the elementary step CH2C(O)CHC(CH2)O* + O* → CH2C(O)CHC(CH)O* + OH* on Mo(111) was studied in r2SCAN+rVV10//rev-vdW-DF2 (remark: the same calculation in rev-vdW-DF2 missed its lab check), where its activation barrier with respect to the separately adsorbed reactants equals 1.48 eV.
the gas-phase reaction NiF2 → NiF + F was studied in a collision-limit estimate on r2SCAN-D4//PBE0-D3(BJ) (remark: not checked against measurements; the program warned about an electronic state), where its log10 of the upper limit to the high-pressure-limit rate constant (s⁻¹) at 200 °C equals -40.2, its log10 of the upper limit to the high-pressure-limit rate constant (s⁻¹) at 300 °C equals -30.2 and its log10 of the upper limit to the high-pressure-limit rate constant (s⁻¹) at 400 °C equals -23.3.
A freestanding 0.52-nm-thick (100)-oriented thin film of niobium arsenide [I41md] (3 monolayers, 300 K, transport along [001]) was studied in RPBE on rescaled r2SCAN geometries (remark: not checked against measurements; very sensitive to the Fermi level), where its ballistic conductance per unit width for a Fermi level shift of -0.2 eV equals 1.38 G₀/nm, its ballistic conductance per unit width for a Fermi level shift of -0.1 eV equals 1.73 G₀/nm, its ballistic conductance per unit width for a Fermi level shift of +0.1 eV equals 1.42 G₀/nm and its ballistic conductance per unit width for a Fermi level shift of +0.2 eV equals 1.57 G₀/nm.
Sb_Si in PtSi(011) (Si termination, depth 3.1 Å) (axis convention b < a < c) was studied in BEEF-vdW on rescaled rev-vdW-DF2 geometries (remark: the same calculation in rev-vdW-DF2 missed its lab check on pure metals), where its E_form(Sb_Si) with respect to SbH3(g) − 3/2 H2(g) and solid Si equals 0.15 eV and its solute segregation energy (zero at the corresponding site 5.1 Å deep, negative where this site is more stable) equals 0.01 eV.
The reaction O-H* + Ru(tmm)(CO)3 → O-Ru(CO)3(tmm·H)* (Ru(tmm)(CO)3 = tricarbonyl(trimethylenemethane)ruthenium) at a full inhibitor layer of trimethoxy(propyl)silane (bound by Si(nPr)(OMe)3 + H* → SiC5H13O2* + CH4O; 2.8 per nm²), less one molecule per cell, on amorphous SiO2 surface bearing 4.1 OH groups per nm² (1.45 nm² supercell, gas pressure 10 Pa) was studied in transition-state theory on ωB97M-V//r2SCAN+rVV10 (remark: not checked against measurements; an unconfirmed saddle; one patch of a glass that a learned potential made; the slab has a lower form; with estimated vibrations), where its activation energy for reaction out of the adsorbed state from the Arrhenius equation at 250 °C equals 1.53 eV, its lg(k/s⁻¹) for the reaction starting from the adsorbed state, 250 °C equals -2.6, its log10 of the reverse rate constant in s⁻¹ at 250 °C equals 1.7 and its log10 of the site-normalised forward rate (s⁻¹) at 250 °C, reverse step neglected equals -8.6.
An F atom (in F5Mo; bonded to Mo; one of 2 alike) of reacted MoF6 (split into F4Mo (on Ni and Si) and 2 × F (on Si)) on bare (010) surface of NiSi (space group Pnma, b < a and b < c) (θ = 0.89 nm⁻²) was studied in r2SCAN on r2SCAN+rVV10 geometries (remark: the thin slab distorts; the surface is metastable, as it has a lower form; other products may be lower), where its Bader atomic charge q(F) in the electronic ground state equals -0.56 e, its Q_Bader of F (final state, incl. core-hole charge) equals 0.03 e, its adsorbate's uptake of Bader electrons in response to core ionisation (overstates the charge transfer) equals 0.86 and its peak-to-peak variation of the initial-state fluorine 1s shift among like atoms equals 0.32 eV.
Within ωB97M-V/C-PCM//B3LYP-D4, the H2O2 + Si(GeH3)4 reaction yielding H2O + Si(GeH3)3(OGeH3) in water (in pure water, 1 M undissociated molecules, continuum solvation only) (remark: checked against only a few measurements) is found to have a ΔG of reaction (25 °C) of -396.7 kJ/mol.
Within r2SCAN+rVV10, the reaction Si-CH3 + HCl → Si-Cl + CH4 of one molecule with one Si-CH3 bond in organosilicate glass (SiCOH) with CH3/Si = 1 (Si22C22O33H66 model) (scissile bond of 1.84 Å chosen to give a low-energy transition structure, attacked Si center bearing 3 O and 1 C, departing C bearing 3 H and 1 Si, angled 111°, 111° and 112° from that bond) (remark: the glass is a bond-switching model) is found to have a ΔZPE of the pre-reaction complex (vs. free molecule + bare glass) of 0.05 eV, a zero-point energy correction to the transition-state energy relative to the free gas and the empty glass of 0.07 eV and a zero-point vibrational energy correction to ΔE_rxn (from the separated molecule and glass, by-product taken out to the gas phase) of 0.07 eV.
A C atom (bonded to 3 H and C; one of 2 alike) of intact adsorbed Hf(MeCp)2Me(OMe) on hydroxylated (-111) face of monoclinic-phase HfO2 bearing 2.3 terminal and 2.3 bridging OH groups per square nanometer (θ = 0.76 nm⁻²) was studied in PBEsol ΔSCF on r2SCAN+rVV10 geometries (remark: not checked against measurements), where its core-level C 1s binding-energy shift (relative to C bonded to 3 H and C in gaseous Hf(MeCp)2Me(OMe)) equals -0.72 eV.
Within PBE0-D3(BJ)//ωB97X-D3(BJ), an intermediate in the gas-phase exchange of ligands between Rh(CH2CHCH2)(CO)2 and Si2H6 to give RhH(CO)2 and CH2CHCH2SiH2SiH3 (on the singlet surface, with no reacting bonds present except the existing Rh–C and the new Rh–H) (remark: not checked against measurements) is found to have a relative enthalpy at 298 K (vs. separated reactants) of -25.2 kJ/mol.
Within r2SCAN+rVV10, the reaction Si-CH3 + H2 → Si-H + CH4 of one molecule with one Si-CH3 bond in Si27C18O45H54 model of organosilicate glass (SiCOH) with a methyl-to-silicon ratio of 2:3 (scissile bond of 1.83 Å chosen to give a low-energy transition structure, attacked Si center bearing 3 O and 1 C, departing C bearing 3 H and 1 Si, angled 110°, 111° and 113° from that bond) (remark: this method missed its lab check on reaction energies; the glass is a bond-switching model) is found to have a net reaction energy (zero at infinitely separated molecule and glass, byproduct evolved as free gas, exothermic negative) of -0.05 eV.
Within RPBE ΔSCF on r2SCAN+rVV10 geometries, a surface Ru atom (bonded to H and 9 Ru, and to S of the adsorbate; 0.1 Å above the adsorbate-free surface's top heavy atom) beside the adsorbed product of the step EtSH → SEt* + H* (EtSH dissociates at a bond to H) on clean Ru(0001) surface (θ = 0.99 nm⁻²) (remark: its lab check passed, but had no case like this; the product may have lower forms) is found to have a Ru 3d5/2 core-level binding energy (CLBE, Fermi-level reference, aligned to one measured peak) of 279.79 eV and a Ru 3d5/2 relative binding energy (substrate line set to zero) of -0.20 eV.
Within HSE06 on r2SCAN geometries, an extra Ru atom in hydrogenated amorphous carbon (a-C:H) with 36% H (charge +1, Fermi level at mid-gap, mean over cells' lowest sites) (remark: not checked against measurements; the glass is a bond-switching model) is found to have a solution energy with a gas-phase Ru atom as reference of -2.34 eV.
Within r2SCAN-D4//PBE0-D3(BJ), the gas-phase reaction CH3NNH → CH3 + NHN is found to have an enthalpy change for the reaction at 298 K of 187.9 kJ/mol.
Within r2SCAN+rVV10, the reaction NH3(g) → NH2* + H* (dissociative adsorption) at neighbouring atoms of two dimers in one row (bare Ge and bare Ge) on bare Si(001)-2×1 surface (2.36 nm² surface cell) is found to have a transition-state interatomic distance of the N–Ge bond made in the reaction of 1.94 Å, a transition-state interatomic distance of the H–Ge bond made in the reaction of 1.70 Å, a TS bond length of the N–H bond that is cleaved of 1.66 Å and a minimum possible magnitude of the imaginary frequency at the saddle point of 930 1/cm.
Within RPBE, O_i in nickel [Fm-3m] (ferromagnetic phase, O at its ground-state site, 6 Ni in its first shell) is found to have a shortest O-Ni interatomic distance of 1.92 Å and a distance from O to the nearest ideal Ni lattice site of 1.78 Å.
Within scalar-relativistic r2SCAN, a pair of neutral Zn and Xe atoms in vacuum (most stable electronic state found) is found to have an E_HOMO at R = 2.2 Å of -4.34 eV, an E_HOMO at R = 2.4 Å of -4.68 eV, an E_HOMO at R = 2.6 Å of -5.02 eV, an E_HOMO at R = 2.8 Å of -5.32 eV, an E_HOMO at R = 3 Å of -5.57 eV and an E_HOMO at R = 3.25 Å of -5.81 eV.
Si_Be in bromellite (beryllium oxide) was studied in r2SCAN with HSE06 band edges (remark: not converged with the cell's size; an unsure finite-size correction; a charge may not be stable; the host's gap may be too narrow), where its (3−/4−) transition level above the valence band equals 8.59 eV and its (3−/4−) transition level below the conduction band equals 0.98 eV.
Within r²SCAN, an O atom (bonded to 2 Ga and 1 Zn; 3.01 Å from the defect) at an O vacancy (charge +2; the missing O was bonded to 1 In, 2 Ga and 1 Zn; nearest metals Zn at 2.3 Å, In at 2.6 Å, Ga at 2.8 Å, Ga at 2.9 Å and Ga at 3.1 Å) in amorphous In-Ga-Zn-O (In:Ga:Zn = 1:3:6) (remark: such values missed their lab check; a learned potential made the glass) is found to have a C_Q (e²qQ/h) of ¹⁷O of 5.36 MHz and an asymmetry parameter η of the electric field gradient tensor of 0.56.
Within LDA on r2SCAN+rVV10 geometries, t-BaTiO3, 180° domain wall, (110) wall plane (εxx = εyy = -0.5%, polar axis along z) (remark: not checked against measurements; the cell's two walls may interact) is found to have a domain wall formation energy (DWE) of 11.1 mJ/m².
Within PBEsol ΔSCF on r2SCAN+rVV10 geometries, a Cl atom (bonded to Al, and to Si of the surface) of intact adsorbed AlMe2Cl on adsorbate-free Si(100) with buckled Si-Si dimers in a p(2×2) arrangement (θ = 0.85 nm⁻²) (remark: its lab check passed, but had no case like this; partly dissociated, with a bond stretched by over 18%; at best metastable, as a reacted form is lower) is found to have a Cl 2p3/2 binding energy (referenced to the vacuum level of the adsorbate-free surface, calibrated to one measured line) of 204.52 eV.
the gas-phase reaction Pt(Me-amd)2 + H2O → Pt(OH)(Me-amd) + HMe-amd (Me-amd: N,N'-dimethylacetamidinato) was studied in transition-state theory on ωB97M-V//PBE0-D3(BJ) (remark: not checked against measurements; the saddle lies below the separated products; the barrier from the reactants' complex may be much higher), where its log10(k′/s⁻¹), with k′ the pseudo-first-order rate constant at 100 Pa co-reactant and 200 °C equals -6.9, its log10(k′/s⁻¹), with k′ the pseudo-first-order rate constant at 100 Pa co-reactant and 300 °C equals -4.0 and its log10(k′/s⁻¹), with k′ the pseudo-first-order rate constant at 100 Pa co-reactant and 400 °C equals -2.9.
Within harmonic transition-state theory on r2SCAN+rVV10//rev-vdW-DF2, the reaction CH3CCH* → CH2CCH* + H* on Al-terminated RuAl(100) (remark: the same calculation in rev-vdW-DF2 missed its lab check on barriers; the program warned about an electronic state) is found to have a log10 of the forward rate constant in s⁻¹ at 200 °C of -1.8, a log10 of the forward rate constant in s⁻¹ at 300 °C of 0.7 and a log10 of the forward rate constant in s⁻¹ at 400 °C of 2.5.
Within PBE0-D3(BJ)//ωB97X-D3(BJ), dissociative ionization of gaseous PdOBr into PdO + Br⁺ + 2 e⁻ by electron impact (remark: not checked against measurements) is found to have a thermochemical threshold at 0 K of 14.39 eV.
Within ωB97X-D3(BJ), gaseous CF3CF=CH2 (name: 2,3,3,3-tetrafluoropropene) is found to have a stockholder (Hirshfeld) charge on the CH2 group of 0.05 e, an algebraically smallest Hirshfeld (stockholder) charge on an individual C atom not attached to H of 0.01 e, a highest Hirshfeld net atomic charge on one carbon with no bonded hydrogen neighbours of 0.21 e and a Hirshfeld charge q(F) per atom of -0.06 e.
Within CCSD(T)//ωB97X-D3(BJ), the gas-phase dissociative electron attachment e⁻ + AlBr3(OMe2) → AlBr2(OMe2)⁻ + Br (remark: not checked against measurements) is found to have a thermochemical threshold at 0 K of 2.91 eV.
An In atom (bonded to 5 O at 2.03 to 2.45 Å) in amorphous indium-gallium oxide (2:1 In:Ga) (melt-quench model no. 1, without defects) was studied in r²SCAN (remark: such values missed their lab check, which had only other elements; a learned potential made the glass), where its ¹¹⁵In NMR quadrupolar coupling parameter C_Q equals 183 MHz and its asymmetry parameter η of the electric field gradient tensor equals 0.40.
a cluster of 3 Co atoms on the bare ZrN(100) surface (most stable configuration found, no reaction with the surface) was studied in r2SCAN+rVV10 (remark: this method missed its lab check; its magnetic state differs between methods; the reference is hcp Co, though this method puts fcc lower), where its E_form per atom (vs. bulk metal) equals 1.47 eV.
Within ωB97M-V/SMD//B3LYP-D4, the formation of As(OH)2(OOH) and As(OH)3 from H2O2 and As(OH)2(OAs(OH)2) in an aqueous medium (in pure water, 1 M undissociated molecules, continuum solvation only) (remark: checked against only a few measurements) is found to have a ΔG of reaction (25 °C) of -2.8 kJ/mol and an electronic reaction energy of 14.6 kJ/mol.
Within r2SCAN+rVV10, the band of the Ge-H stretch of GeH bonded to three Ge (one mode per cell) at the reacting site after the step O-H* + MoO2Cl2 → O-MoO2Cl* + HCl on Ge(100)-(2×1) with 0.5 ML OH and 0.5 ML H (one of each on every dimer, OH all on one side of the row) (cell area 1.3 nm²) (remark: not checked against measurements; this method's intensities are noisy on Si and Ge, and weak ones by twofold or more; the product may have lower forms) is found to have an absolute IR intensity A per cell (E-field perpendicular to the surface) of 4.5 km/mol.
An ordered monolayer of the carboxylic acid C19H38O2 (R-COOH → RCOO* + ½ H2, R = octadecyl) on bare Ir(111) (5.24 molecules per nm², 1 per cell) was studied in r2SCAN+rVV10 on rev-vdW-DF2 geometries (remark: not checked against measurements), where its WF of the uncoated surface equals 5.64 eV.
An In atom (bonded to 6 O; 3.65 Å from the defect) at an O vacancy (charge 0; the missing O was bonded to 4 In; nearest metals In at 1.9 Å, In at 2.1 Å, In at 2.3 Å, In at 2.3 Å and In at 3.4 Å) in amorphous In-Ga-Zn-O (In:Ga:Zn = 10:1:1) was studied in LAK on r2SCAN geometries (remark: such values missed their lab check, which had only other elements; a learned potential made the glass), where its ¹¹⁵In NMR quadrupolar coupling parameter C_Q equals 153 MHz.